Simulation summary

cubic HfRhIrSn (space group F-43m) / DFT (r2SCAN) / interband imaginary permittivity ε″ at 0.5 eV 120 / interband imaginary permittivity ε″ at 0.75 eV 43 / interband imaginary permittivity ε″ at 1 eV 25 / interband imaginary permittivity ε″ at 1.25 eV 13 / interband imaginary permittivity ε″ at 1.5 eV 8.5 / interband imaginary permittivity ε″ at 2 eV 12
Ba4AgZr3O12 (space group Im-3m) / DFT (r2SCAN) / interband imaginary permittivity ε″ at 0.5 eV 12 / interband imaginary permittivity ε″ at 0.75 eV 5.4 / interband imaginary permittivity ε″ at 1 eV 0.44 / interband imaginary permittivity ε″ at 1.25 eV 0.48 / interband imaginary permittivity ε″ at 1.5 eV 1.6 / interband imaginary permittivity ε″ at 2 eV 2.3
orthorhombic VWB2 (space group Amm2) / DFT (r2SCAN) / interband imaginary permittivity ε″ at 0.5 eV 52 / interband imaginary permittivity ε″ at 0.75 eV 40 / interband imaginary permittivity ε″ at 1 eV 30 / interband imaginary permittivity ε″ at 1.25 eV 29 / interband imaginary permittivity ε″ at 1.5 eV 25 / interband imaginary permittivity ε″ at 2 eV 20
CoPtO2 (space group R-3m) / r²SCAN+U / interband imaginary permittivity ε″ at 0.5 eV 12 / interband imaginary permittivity ε″ at 0.75 eV 12 / interband imaginary permittivity ε″ at 1 eV 8.3 / interband imaginary permittivity ε″ at 1.25 eV 6.9 / interband imaginary permittivity ε″ at 1.5 eV 5.9 / interband imaginary permittivity ε″ at 2 eV 4.2
tetragonal ScPd4CuGa2 (space group P4/mmm) / DFT (r2SCAN) / interband imaginary permittivity ε″ at 0.5 eV 57 / interband imaginary permittivity ε″ at 0.75 eV 33 / interband imaginary permittivity ε″ at 1 eV 14 / interband imaginary permittivity ε″ at 1.25 eV 7.4 / interband imaginary permittivity ε″ at 1.5 eV 7.8 / interband imaginary permittivity ε″ at 2 eV 16
NbPd6Te (space group P4/mmm) / DFT (r2SCAN) / interband imaginary permittivity ε″ at 0.5 eV 62 / interband imaginary permittivity ε″ at 0.75 eV 30 / interband imaginary permittivity ε″ at 1 eV 26 / interband imaginary permittivity ε″ at 1.25 eV 34 / interband imaginary permittivity ε″ at 1.5 eV 35 / interband imaginary permittivity ε″ at 2 eV 28
monoclinic Y2RhZn2 (space group C2/c) / DFT (r2SCAN) / interband imaginary permittivity ε″ at 3 eV 12 / interband imaginary permittivity ε″ at 5 eV 5.2
tetragonal NdOs2Si2 (space group I4/mmm) / DFT (r2SCAN) / interband imaginary permittivity ε″ at 3 eV 9.3 / interband imaginary permittivity ε″ at 5 eV 9.8
tetragonal La2CoCuC (space group P4/mmm) / DFT (r2SCAN) / interband imaginary permittivity ε″ at 3 eV 9.5 / interband imaginary permittivity ε″ at 5 eV 6.5
TiAl3-type TaGa3 / DFT (r2SCAN) / interband imaginary permittivity ε″ at 0.5 eV 5.2 / interband imaginary permittivity ε″ at 0.75 eV 10 / interband imaginary permittivity ε″ at 1 eV 11 / interband imaginary permittivity ε″ at 1.25 eV 13 / interband imaginary permittivity ε″ at 1.5 eV 16 / interband imaginary permittivity ε″ at 2 eV 24
tetragonal Sc2CuAl8 (space group P4/mmm) / DFT (r2SCAN) / interband imaginary permittivity ε″ at 3 eV 22 / interband imaginary permittivity ε″ at 5 eV 8.8
trigonal TiPt3Zn2 (space group P-3m1) / DFT (r2SCAN) / interband imaginary permittivity ε″ at 0.5 eV 101 / interband imaginary permittivity ε″ at 0.75 eV 55 / interband imaginary permittivity ε″ at 1 eV 33 / interband imaginary permittivity ε″ at 1.25 eV 24 / interband imaginary permittivity ε″ at 1.5 eV 20 / interband imaginary permittivity ε″ at 2 eV 14
La2RhCuZn4 (space group Amm2) / DFT (r2SCAN) / interband imaginary permittivity ε″ at 3 eV 12 / interband imaginary permittivity ε″ at 5 eV 6.9
orthorhombic CaRhBi2 (space group Cmcm) / r²SCAN+rVV10 / interband imaginary permittivity ε″ at 0.5 eV 55 / interband imaginary permittivity ε″ at 0.75 eV 45 / interband imaginary permittivity ε″ at 1 eV 24 / interband imaginary permittivity ε″ at 1.25 eV 20 / interband imaginary permittivity ε″ at 1.5 eV 18 / interband imaginary permittivity ε″ at 2 eV 16
Sr2NiIr3As4 (space group P-4m2) / DFT (r2SCAN) / interband imaginary permittivity ε″ at 0.5 eV 61 / interband imaginary permittivity ε″ at 0.75 eV 49 / interband imaginary permittivity ε″ at 1 eV 30 / interband imaginary permittivity ε″ at 1.25 eV 25 / interband imaginary permittivity ε″ at 1.5 eV 19 / interband imaginary permittivity ε″ at 2 eV 9.7
tetragonal Ca2Rh5InSi2 (space group P4/mbm) / DFT (r2SCAN) / interband imaginary permittivity ε″ at 3 eV 9.4 / interband imaginary permittivity ε″ at 5 eV 6.9
Fe2CoSi (space group P4mm) / DFT (r2SCAN) / interband imaginary permittivity ε″ at 3 eV 19 / interband imaginary permittivity ε″ at 5 eV 7.7
tetragonal YAg4Zn2 (space group I4/mmm) / DFT (r2SCAN) / interband imaginary permittivity ε″ at 0.5 eV 101 / interband imaginary permittivity ε″ at 0.75 eV 40 / interband imaginary permittivity ε″ at 1 eV 36 / interband imaginary permittivity ε″ at 1.25 eV 28 / interband imaginary permittivity ε″ at 1.5 eV 18 / interband imaginary permittivity ε″ at 2 eV 13
La2Ge5 (space group Cmmm) / DFT (r2SCAN) / interband imaginary permittivity ε″ at 0.5 eV 57 / interband imaginary permittivity ε″ at 0.75 eV 52 / interband imaginary permittivity ε″ at 1 eV 36 / interband imaginary permittivity ε″ at 1.25 eV 32 / interband imaginary permittivity ε″ at 1.5 eV 25 / interband imaginary permittivity ε″ at 2 eV 19
tetragonal PaPd6Cu (space group P4/mmm) / DFT (r2SCAN) / interband imaginary permittivity ε″ at 3 eV 23 / interband imaginary permittivity ε″ at 5 eV 10
tetragonal TiRuRh2 (space group P4/mmm) / DFT (r2SCAN) / interband imaginary permittivity ε″ at 3 eV 28 / interband imaginary permittivity ε″ at 5 eV 7.7
rhombohedral TiZn3Ga3 (space group R-3m) / DFT (r2SCAN) / interband imaginary permittivity ε″ at 3 eV 25 / interband imaginary permittivity ε″ at 5 eV 8.4
tetragonal Ta5AlSi2 (space group I4/mcm) / DFT (r2SCAN) / interband imaginary permittivity ε″ at 0.5 eV 67 / interband imaginary permittivity ε″ at 0.75 eV 48 / interband imaginary permittivity ε″ at 1 eV 41 / interband imaginary permittivity ε″ at 1.25 eV 35 / interband imaginary permittivity ε″ at 1.5 eV 27 / interband imaginary permittivity ε″ at 2 eV 20
cubic La3Pd20Ge6 (space group Fm-3m) / DFT (r2SCAN) / interband imaginary permittivity ε″ at 0.5 eV 75 / interband imaginary permittivity ε″ at 0.75 eV 30 / interband imaginary permittivity ε″ at 1 eV 29 / interband imaginary permittivity ε″ at 1.25 eV 31 / interband imaginary permittivity ε″ at 1.5 eV 23 / interband imaginary permittivity ε″ at 2 eV 14
orthorhombic YAg2Al5 (space group Immm) / DFT (r2SCAN) / interband imaginary permittivity ε″ at 3 eV 20 / interband imaginary permittivity ε″ at 5 eV 4.2
orthorhombic Au5As (space group Amm2) / DFT (r2SCAN) / interband imaginary permittivity ε″ at 0.5 eV 73 / interband imaginary permittivity ε″ at 0.75 eV 66 / interband imaginary permittivity ε″ at 1 eV 56 / interband imaginary permittivity ε″ at 1.25 eV 45 / interband imaginary permittivity ε″ at 1.5 eV 35 / interband imaginary permittivity ε″ at 2 eV 18
SrAg9Bi2 (space group R-3m) / DFT (r2SCAN) / interband imaginary permittivity ε″ at 0.5 eV 77 / interband imaginary permittivity ε″ at 0.75 eV 48 / interband imaginary permittivity ε″ at 1 eV 36 / interband imaginary permittivity ε″ at 1.25 eV 37 / interband imaginary permittivity ε″ at 1.5 eV 32 / interband imaginary permittivity ε″ at 2 eV 15
cubic Ra2AmWO6 (space group Fm-3m) / r²SCAN+U / interband imaginary permittivity ε″ at 0.5 eV 23 / interband imaginary permittivity ε″ at 0.75 eV 11 / interband imaginary permittivity ε″ at 1 eV 10 / interband imaginary permittivity ε″ at 1.25 eV 8.6 / interband imaginary permittivity ε″ at 1.5 eV 3.7 / interband imaginary permittivity ε″ at 2 eV 0.00
tetragonal SrNiGe2Si (space group I4mm) / DFT (r2SCAN) / interband imaginary permittivity ε″ at 0.5 eV 45 / interband imaginary permittivity ε″ at 0.75 eV 32 / interband imaginary permittivity ε″ at 1 eV 43 / interband imaginary permittivity ε″ at 1.25 eV 21 / interband imaginary permittivity ε″ at 1.5 eV 16 / interband imaginary permittivity ε″ at 2 eV 15
MnPd2Cu (space group I4/mmm) / DFT (r2SCAN) / interband imaginary permittivity ε″ at 0.5 eV 51 / interband imaginary permittivity ε″ at 0.75 eV 22 / interband imaginary permittivity ε″ at 1 eV 13 / interband imaginary permittivity ε″ at 1.25 eV 18 / interband imaginary permittivity ε″ at 1.5 eV 22 / interband imaginary permittivity ε″ at 2 eV 32
tetragonal Ni5SbTe2 (space group I4/mmm) / r²SCAN+rVV10 / interband imaginary permittivity ε″ at 0.5 eV 28 / interband imaginary permittivity ε″ at 0.75 eV 35 / interband imaginary permittivity ε″ at 1 eV 29 / interband imaginary permittivity ε″ at 1.25 eV 30 / interband imaginary permittivity ε″ at 1.5 eV 29 / interband imaginary permittivity ε″ at 2 eV 15
Mn2Fe (space group I4/mmm) / DFT (r2SCAN) / interband imaginary permittivity ε″ at 3 eV 13 / interband imaginary permittivity ε″ at 5 eV 6.8